Rh2O3(II)-type diiron trioxide; DFT-r2SCAN; maximum distance from Fe to its first-shell neighbors 2.160 Å
orthorhombic carbon dioxide in Cmce, No. 64; rVV10; energy difference ΔE with respect to the R$\bar{3}$c phase -1.15 meV atom⁻¹
rhombohedral ordered ScSb$_{0.5}$As$_{0.5}$ in R$\bar{3}$m, No. 166; DFT (LDA); DOS within ~0.2 eV of E$_F$ 0.197 states/eV per atom; mean Fermi velocity ⟨v$_F$⟩ 6.320 10⁵ m/s
orthorhombic Li$_2$HgSiS$_2$Se$_2$ in Ama2, No. 40; DFT-r2SCAN (remark: doubtful); hole eff. mass (directional harmonic avg.) 0.657 m₀